crystal, symmetry, case, method, remark, result
Ir3Ru, "I4/mmm, #139", "Co(Ru) center, 1 in 8", hybrid DFT (HSE06), -, DOS within ~0.4 eV of EF 0.617 states/eV per atom; spin polarization near the Fermi level -3.42 %; largest single-site spin moment (m_max) 2.374 Bohr magnetons
AlIrRhZn, "F-43m, #216", "Ni(Rh) center, 1 in 8", hybrid DFT (HSE06), -, DOS within ~0.4 eV of EF 0.214 states/eV per atom
Au5Pd5Sr2, "Pmmm, #47", -, MS-B86bl, -, DOS within ~0.4 eV of EF 0.495 states/eV per atom
SrNbO3, R-3c, "neutral Sr vacancy, 40-atom cell", DFT (r2SCAN), doubtful, DOS within ~0.4 eV of EF 0.241 states/eV per atom
C3Ga2N3V8, "P-3m1, #164", -, DFT (LDA), -, DOS within ~0.4 eV of EF 0.618 states/eV per atom
Ba2In4GeSn3, P-4m2, "neutral In-on-Sn antisite (5-fold site), 30-atom cell", HISS, -, DOS within ~0.4 eV of EF 0.265 states/eV per atom
CrCo2Ni9, P4/mmm, "W substituting for Cr, 1 in 4", vdW-DF2, -, DOS within ~0.4 eV of EF 1.400 states/eV per atom; spin polarization near the Fermi level -36.03 %; M_tot per cell 33.01 Bohr magnetons; largest single-site spin moment (m_max) 1.740 Bohr magnetons
RhV, "P4/mmm, #123", "Co(V) center, 1 in 16", DFT (PBEsol), -, DOS within ~0.4 eV of EF 1.046 states/eV per atom; spin polarization near the Fermi level 1.14 %; largest single-site spin moment (m_max) 0.500 Bohr magnetons
ordered AlP0.5As0.5, "C2/m, #12", -, hybrid DFT (HSE06), -, DOS within ~0.4 eV of EF 0.148 states/eV per atom
AlCaZn, "C2/m, #12", "O(i)^0 center, 36-atom cell", hybrid DFT (HSE06), -, DOS within ~0.4 eV of EF 0.378 states/eV per atom
Al4Cu3La2Zn, "P-4m2, #115", "Cu(Al)^0 center (site 1 of 3), 30-atom cell", hybrid DFT (HSE06), -, DOS within ~0.4 eV of EF 0.477 states/eV per atom
CuMg3PtY3Zn, "P3, #143", "Y(Mg)^0 center, 27-atom cell", r²SCAN+SOC, -, DOS within ~0.4 eV of EF 0.714 states/eV per atom
MgRhY, "Pnma, #62", -, TM, -, DOS within ~0.4 eV of EF 0.535 states/eV per atom
Al7AsMn8, "I4/mmm, #139", close pair, DFT (r2SCAN), -, DOS within ~0.4 eV of EF 0.564 states/eV per atom; spin polarization near the Fermi level -43.17 %; M_tot per cell 51.55 Bohr magnetons; largest single-site spin moment (m_max) 3.426 Bohr magnetons
D019 Mn3Sn, -, "Si(Sn) center, 1 in 6", hybrid DFT (HSE06), -, DOS within ~0.4 eV of EF 0.483 states/eV per atom; spin polarization near the Fermi level -53.41 %; M_tot per cell 72.41 Bohr magnetons; largest single-site spin moment (m_max) 4.133 Bohr magnetons
Mo2N4TiV, "P3m1, #156", "Sn(V) center, 1 in 4", hybrid DFT (HSE06), "doubtful: the cells may differ in a second way, such as a distortion that only some of them made, so their differences needn't come from the stated change", DOS within ~0.4 eV of EF 0.291 states/eV per atom
Ca2InRh4Sb3, "C222, #21", "Bi(Sb) center (4-fold site), 1 in 9", DFT (r2SCAN), -, DOS within ~0.4 eV of EF 0.563 states/eV per atom
Bi2Pd6Sn, "Cm, #8", "Ga(Sn) center, 1 in 4", DFT (r2SCAN), -, DOS within ~0.4 eV of EF 0.381 states/eV per atom
Al5As3BN3, "P3m1, #156", -, r²SCAN+SOC, -, DOS within ~0.4 eV of EF 0.073 states/eV per atom
Au3In3PdSn2, "P3m1, #156", "Sb(Sn) center (10-fold site), 1 in 8", hybrid DFT (HSE06), -, DOS within ~0.4 eV of EF 0.312 states/eV per atom
Cu3Ni4Ti, "Fmmm, #69", -, DFT (r2SCAN), -, DOS within ~0.4 eV of EF 0.618 states/eV per atom
AlMgNY2, "P4/mmm, #123", "C(N) center, 1 in 8", v2-sregTM, -, DOS within ~0.4 eV of EF 0.292 states/eV per atom
CuGaHfPd, "F-43m, #216", "Mo(Hf) center, 1 in 8", DFT (PBEsol), -, DOS within ~0.4 eV of EF 0.333 states/eV per atom
Mo8TaW2, "C2/m, #12", -, DFT (PBEsol), -, DOS within ~0.4 eV of EF 0.552 states/eV per atom; Voigt–Reuss–Hill shear modulus 133.6 GPa; aggregate Young's modulus Y (VRH) 346.1 GPa; ν (Hill average) 0.296; polycrystalline P-wave velocity 6.008 km s⁻¹; isotropic aggregate VS 3.235 km s⁻¹
γ-Nb5Si3, -, "Mn(Si) center, 1 in 12", DFT (r2SCAN), -, DOS within ~0.4 eV of EF 0.668 states/eV per atom
Au2MgY, "P6_3/mmc, #194", "Mn(Mg) center, 1 in 8", DFT (r2SCAN), -, DOS within ~0.4 eV of EF 0.508 states/eV per atom; spin polarization near the Fermi level 0.15 %; M_tot per cell 3.746 Bohr magnetons; largest single-site spin moment (m_max) 4.353 Bohr magnetons
PdSr2(001) slab, "Pnma, #62", 19.3 Å film, DFT (LDA), -, DOS within ~0.4 eV of EF 0.499 states/eV per atom
CSi, "C2, #5", "Ge(Si) center (site 2 of 3), 1 in 15", r²SCAN+D3(BJ), "doubtful: the cells may differ in a second way, such as a distortion that only some of them made, so their differences needn't come from the stated change", DOS within ~0.4 eV of EF 0.149 states/eV per atom
Mo2S8VZr, "Imm2, #44", "W(Mo) center, 1 in 4", r²SCAN+D3(BJ), -, DOS within ~0.4 eV of EF 0.184 states/eV per atom; spin polarization near the Fermi level 61.10 %; M_tot per cell 2.289 Bohr magnetons; largest single-site spin moment (m_max) 1.003 Bohr magnetons
AlPd6Ta, "P4/mmm, #123", "In(Pd) center (next to 4 Al and 8 Pd), 1 in 24", rev-vdW-DF2, -, DOS within ~0.4 eV of EF 0.483 states/eV per atom
Ba3BiSn8, "P3m1, #156", "Pb(Sn) center (next to 6 Sn), 4.17% Pb", r²SCAN+SOC, -, DOS within ~0.4 eV of EF 0.436 states/eV per atom
In3Te4, "R-3m, #166", -, rVV10, -, DOS within ~0.4 eV of EF 0.331 states/eV per atom